{"formula": "gaseous MoO2(OH)Br", "xc": "ωB97X-D3(BJ)", "electric dipole moment [D]": 2.69}
{"formula": "SiO2-on-GaN heterostructure with (1-100) substrate orientation", "case": "N atom (bonded to 4 Ga at 1.94 to 1.96 Å; 6.2 Å into the GaN from the interface) in a stack", "xc": "PBEsol ΔSCF on HSE06 geometries", "remark": "atoms' shifts narrowly missed their lab check; one small model of the interface", "N 1s BE shift (reference: mean peak position inside the GaN) [eV]": -0.01, "initial-state ΔBE(N 1s) vs. mean line in the GaN interior [eV]": -0.01, "N 1s binding-energy shift due to final-state effects (reference: average line inside the GaN) [eV]": 0.00}
{"formula": "solid Ti(C12H26N2O2)(OiPr)2 (C12H26N2O2 has SMILES CN(CCN(C)CC(C)(C)[O-])CC(C)(C)[O-])", "case": "crystalline molecular solid, P-1 symmetry, primitive-cell Z = 2", "xc": "rev-vdW-DF2", "dens. [g/cm³]": 1.192}
{"formula": "Cu substituting for Al at the coincidence interface of Al-terminated θ-CuAl2(001) with O-terminated α-quartz SiO2(0001)", "case": "antisite areal density 1/1.08 nm⁻², 3:5 coincidence-site supercell, twisted by 15°, with 3.5% and -0.4% strain on SiO2", "xc": "r²SCAN", "remark": "not checked against measurements; an idealized interface, with no sites tried inside the SiO2; the partner has distorted; a lower structure may exist; the conductor would break within itself first; the fracture surfaces are metastable; the bare oxygen-rich face may have a lower form", "E_seg^FS, antisite from bulk CuAl2 to the CuAl2 fracture surface (negative = binding) [eV]": -0.26}
{"formula": "bare Ru(0001)", "case": "reaction Ru(dmpd)2 → C14H21Ru* + H* (by C-H scission; Ru(dmpd)2 = bis(2,4-dimethylpentadienyl)ruthenium) at a full inhibitor layer of butanethiol (bound by BuSH → C4H9S* + ½ H2; 5.7 per nm²), less one molecule per cell,, 1.57 nm² cell, gas at 10 Pa", "xc": "transition-state theory on r2SCAN+rVV10", "remark": "not checked against measurements; a product has no bond to the surface, and might desorb; an unconfirmed saddle; with estimated vibrations", "log10(k_rev/s⁻¹) at 250 °C": -7.0}
{"formula": "amorphous TiO2 with 4.1 OH/nm²", "case": "inhibitor layer of bis(dimethylamino)dimethylsilane (bound by SiMe2(NMe2)2 + H* → SiC4H12N* + C2H7N), 1.46 nm² supercell", "xc": "rev-vdW-DF2//r2SCAN+rVV10", "remark": "r2SCAN+rVV10 missed its lab check on layers' densities and losses; one patch of a glass that a learned potential made", "differential adsorption reaction energy per molecule, 0 → 0.7 molecules/nm² (negative = exothermic) [eV]": -1.34, "differential adsorption reaction energy per molecule, 0.7 → 1.4 molecules/nm² (negative = exothermic) [eV]": -1.25, "differential adsorption reaction energy per molecule, 1.4 → 2 molecules/nm² (negative = exothermic) [eV]": -0.93, "differential adsorption reaction energy per molecule, 2 → 2.7 molecules/nm² (negative = exothermic) [eV]": -0.51}
{"formula": "Si–Ge bond cleavage in Si(GeH3)F2-GeH3 (a cluster model of SiGe) by F⁻ in aqueous solution", "case": "extra explicit waters: 3, etchant: 1 M, mechanism: associative", "xc": "ωB97M-V/SMD//B3LYP-D4", "remark": "this method missed its lab check", "product complex (PC) electronic energy relative to infinitely separated reactants [kJ mol⁻¹]": -176.2}
{"formula": "the gas-phase dissociation WS → W + S", "xc": "ωB97M-V//ωB97X-D3(BJ)", "remark": "not checked against measurements; includes a large, rough spin-orbit shift; a ground state's spin is unsure", "dissociation energy at 0 K [eV]": 5.10}
{"formula": "electron-induced loss of a singly charged hydrogen cation from gas-phase CH2(SiCl3)2 leaving neutral SiCl3CHSiCl3 and 2 free electrons", "case": "parent molecule: bis(trichlorosilyl)methane", "xc": "ωB97M-V//ωB97X-D3(BJ)", "remark": "not checked against measurements", "thermochemical threshold Eth(0 K) [eV]": 17.74}
{"formula": "the fourth intermediate in the aqueous cleavage of the Si-N bond of Si(NHSiH3)2F-NHSiH3 (a cluster model of silicon nitride) by HF with HCl", "case": "3 further explicit waters, etchant at 1 mol/L, its parts already together, associative path; at this point: adduct", "xc": "ωB97M-V/SMD//B3LYP-D4", "Wiberg bond index of the Si–N bond to the leaving group": 0.43, "IAO-derived charge of the silicon center [e]": 1.83, "q_IAO(leaving N) [e]": -0.92, "Si–O Wiberg index for the newly created bond": 0.54}
{"formula": "gas-phase dissociative electron attachment e⁻ + TaF4(SMe) → TaF4 + SMe⁻", "xc": "B2GP-PLYP-D3(BJ)//ωB97X-D3(BJ)", "remark": "not checked against measurements", "thermochemical threshold Eth(0 K) [eV]": 1.64}
{"formula": "the gas-phase dissociative electron attachment e⁻ + HfCpMe → HfCp⁻ + CH3", "xc": "B2GP-PLYP-D3(BJ)//ωB97X-D3(BJ)", "remark": "not checked against measurements; spin-contaminated", "thermochemical threshold Eth(0 K) [eV]": 2.79}
{"formula": "surface reaction SiH2N(CH3)2_ads → N(CH3)2_ads + SiH2_ads on CoSi2(111), Si termination", "xc": "rev-vdW-DF2", "remark": "not checked against measurements", "ΔE_rxn (species adsorbed separately) [eV]": 0.31}
{"formula": "ZrCl4 adsorption complex on OH-covered amorphous Al2O3, with 7.2 OH groups/nm²", "case": "non-dissociative adsorption, θ = 0.90 nm⁻²", "xc": "r2SCAN+rVV10", "remark": "not checked against measurements; one small patch, and a learned potential made the glass; the surface is metastable, as it has a lower form; a bond of the surface opens", "binding energy to the surface (negative if bound) [eV]": -2.61}
{"formula": "OH-terminated m-HfO2(-111) (terminal OH: 2.3 nm⁻², bridging OH: 2.3 nm⁻²)", "case": "N atom (bonded to H, C and Si, and to Hf of the surface; one of 2 alike) of intact adsorbed SiH2(NHtBu)2, at a coverage of 0.76/nm²", "xc": "r2SCAN ΔSCF on r2SCAN+rVV10 geometries", "remark": "not checked against measurements", "core-level N 1s binding-energy shift (relative to N bonded to H, C and Si in gaseous SiH2(NHtBu)2) [eV]": -0.87, "initial-state part of the N 1s shift (relative to N bonded to H, C and Si in gaseous SiH2(NHtBu)2) [eV]": 0.62, "final-state (screening) part of the N 1s shift (relative to N bonded to H, C and Si in gaseous SiH2(NHtBu)2) [eV]": -1.49}
{"formula": "Al5Mo", "sg": "#167", "xc": "TASK", "remark": "not checked against measurements", "ballistic conductance per unit area across the (0001) plane [×10¹⁵ S/m²]": 0.383, "ballistic conductance per unit area across the (10-10) plane [×10¹⁵ S/m²]": 0.345, "ballistic conductance per unit area across the (11-20) plane [×10¹⁵ S/m²]": 0.339, "ballistic conductance per unit area across the (10-11) plane [×10¹⁵ S/m²]": 0.346, "direction-averaged specific Sharvin conductance [×10¹⁵ S/m²]": 0.350}
{"formula": "amorphous InZnO_x (In/Zn = 1/3)", "case": "O atom (bonded to 1 In and 3 Zn; 3.01 Å from the defect) at an O vacancy holding one H (charge +1; as H on metal; the missing O was bonded to 1 In and 3 Zn; nearest metals Zn at 1.7 Å, In at 2.1 Å, Zn at 2.2 Å, Zn at 2.5 Å and Zn at 3.1 Å)", "xc": "r²SCAN", "remark": "such values missed their lab check; a learned potential made the glass", "¹⁷O quadrupolar coupling constant C_Q [MHz]": -1.90, "quadrupolar asymmetry": 0.63}
{"formula": "4H-SiC(0001) surface with one OH bonded to each topmost Si atom", "case": "F atom (bonded to B) of intact adsorbed BF3, at a coverage of 1.02/nm²", "xc": "HSE06 ΔSCF on r2SCAN+rVV10 geometries", "remark": "not checked against measurements; an idealized termination", "ΔBE(F 1s) vs. F bonded to B in BF3(g) [eV]": -3.85}
{"formula": "Ca-doped polar orthorhombic HfO2 (Pca2₁) with Ca on 6.25% of cation sites and charge-compensating vacancies on 3.12% of O sites", "case": "(111) film, biaxial strain ε = -2%, one quasi-random cation arrangement in a Hf30Ca2O62 cell", "xc": "r2SCAN+rVV10", "mean Bader net atomic charge on calcium [e]": 1.58, "mean Bader net atomic charge on hafnium [e]": 2.72, "mean Bader net atomic charge on oxygen [e]": -1.37}
{"formula": "an isolated pair of neutral Cr and Co atoms", "case": "lowest electronic state found, spin-unrestricted", "xc": "scalar-relativistic r2SCAN", "spin-squared expectation value ⟨S²⟩ at 1.8 Å": 5.08, "spin-squared expectation value ⟨S²⟩ at 2 Å": 5.55}
{"formula": "amorphous 1:1:4 indium-gallium-zinc oxide", "case": "O atom (bonded to 1 In, 1 Ga and 1 Zn; 2.92 Å from the defect) at interstitial H (charge +1; as a hydroxyl; nearest metals Ga at 2.5 Å, Zn at 2.5 Å, Zn at 2.5 Å, Zn at 2.6 Å and Zn at 2.9 Å)", "xc": "LAK on r2SCAN geometries", "remark": "such values missed their lab check; a learned potential made the glass", "¹⁷O quadrupolar coupling constant C_Q [MHz]": -3.73}
{"formula": "polar orthorhombic ZrO2 (space group 29) with a cation-site Ti fraction of 9.38%", "case": "fully relaxed, single Zr29Ti3O64 SQS", "xc": "HSE06", "remark": "not checked against measurements", "polycrystalline bulk modulus in the Hill approximation [GPa]": 177, "G_VRH [GPa]": 94}
{"formula": "the aqueous reaction CH3C(O)OOH + Ge(OH)(GeH3)2(SiH3) → CH3COOH + Ge(OH)(GeH3)2(OSiH3)", "case": "undissociated molecules at 1 mol/L in pure water, no explicit solvent", "xc": "DLPNO-CCSD(T)/CBS//B3LYP-D4 plus ωB97M-V/SMD solvation", "remark": "checked against only a few measurements", "ΔrG(25 °C) [kJ mol⁻¹]": -450.6}
{"formula": "the gas-phase dissociative ionization e⁻ + Sn(OH)(OiPr) → Sn(OiPr)⁺ + OH + 2 e⁻", "xc": "PBE0-D3(BJ)//ωB97X-D3(BJ)", "remark": "not checked against measurements", "thermochemical threshold Eth(0 K) [eV]": 10.29}
{"formula": "wurtzite Ga0.75Sc0.25N with B on 12.5% of the cation sites", "case": "stress-free, one quasi-random Ga30Sc12B6N48 cell", "xc": "r2SCAN+rVV10", "effective number of nearest neighbors of N": 3.0, "average first-shell bond length of N [Å]": 1.837}
{"formula": "gas-phase ion-pair formation e⁻ + PO(OMe) → P(OMe)⁺ + O⁻ + e⁻", "xc": "ωB97M-V//ωB97X-D3(BJ)", "remark": "not checked against measurements", "thermochemical threshold Eth(0 K) [eV]": 13.56}
{"formula": "ZnInGaO4 (indium gallium zinc oxide)", "sg": "#160", "case": "substitutional P on the O site, ordered crystal model, O site in a 3 Ga/1 Zn coordination shell, defect charge q = -1, N_def = 1×10^20 cm^-3, phonon-electron scattering omitted", "xc": "PBEsol (partly with r2SCAN force constants) + T-matrix and Boltzmann transport", "remark": "the same calculation in r2SCAN missed its lab check on dopants that give free carriers; the real, disordered material conducts heat much less well", "average defect scattering rate of 0.5 THz phonons from mass contrast alone [ns⁻¹]": 0.00028, "average defect scattering rate of 1 THz phonons from mass contrast alone [ns⁻¹]": 0.0044, "average defect scattering rate of 1.5 THz phonons from mass contrast alone [ns⁻¹]": 0.023, "average defect scattering rate of 2 THz phonons from mass contrast alone [ns⁻¹]": 0.063, "average defect scattering rate of 3 THz phonons from mass contrast alone [ns⁻¹]": 0.23, "average defect scattering rate of 4 THz phonons from mass contrast alone [ns⁻¹]": 1.5}
{"formula": "free pair of neutral boron and xenon atoms", "case": "lowest-energy electronic solution found, vs. two non-interacting atoms", "xc": "scalar-relativistic LDA", "remark": "not checked against measurements", "pair interaction energy at an interatomic distance of 1 Å [eV]": 65.44, "pair interaction energy at an interatomic distance of 1.1 Å [eV]": 44.47, "pair interaction energy at an interatomic distance of 1.2 Å [eV]": 29.76, "pair interaction energy at an interatomic distance of 1.3 Å [eV]": 19.79, "pair interaction energy at an interatomic distance of 1.4 Å [eV]": 13.11, "pair interaction energy at an interatomic distance of 1.5 Å [eV]": 8.672}
{"formula": "rhodium (100) surface, bare before adsorption, with 27.9 × 10¹⁴ O atoms/cm² adsorbed", "case": "removal of one surface atom as Rh(g), 1.15 nm² surface cell", "xc": "RPBE//r2SCAN+rVV10", "remark": "not checked against measurements; a rebuilt layer, which a real surface needn't reach; an upper bound", "removal energy of the most easily removed site found, with surface species providing any ligands [eV]": 5.51}
{"formula": "solid silver", "sg": "Fm-3m", "case": "etch reaction Ag(s) + HI(g) + PMe3(g) → AgI(PMe3)(g) + 0.5 H2(g)", "xc": "rev-vdW-DF2//r2SCAN+rVV10", "remark": "only r2SCAN+rVV10 has a lab check's verdict", "ΔE_rxn per atom removed (overall reaction) [eV]": -0.52}
{"formula": "bare W(110)", "case": "reaction [C5H7O2]* + Zr(NMe2)4 → NMe2* + [C5H7O2]Zr(NMe2)3* (Zr(NMe2)4 = tetrakis(dimethylamido)zirconium) at a full inhibitor layer of acetylacetone (enol) (bound by Hacac → C5H7O2* + ½ H2; 2.7 per nm²), 1.48 nm² cell, gas at 10 Pa", "xc": "transition-state theory on optB88-vdW//r2SCAN+rVV10", "remark": "not checked against measurements; a higher saddle may lie on the way; the product can fall back, so it assumes a further step that takes 1 s; with estimated vibrations", "base-10 logarithm of the per-site net rate in s⁻¹ at 150 °C, assuming no competing reactions": -30.9, "base-10 logarithm of the per-site net rate in s⁻¹ at 250 °C, assuming no competing reactions": -26.4, "base-10 logarithm of the per-site net rate in s⁻¹ at 350 °C, assuming no competing reactions": -23.6}
{"formula": "reaction Ni(EtCp)* + H* → Ni* + EtCpH* on Ni/Si-terminated NiSi(111)", "case": "EtCpH: 1-ethylcyclopentadiene", "xc": "RPBE//rev-vdW-DF2", "remark": "this method puts whole depositions too far uphill", "ΔE_rxn (species adsorbed separately) [eV]": 0.38}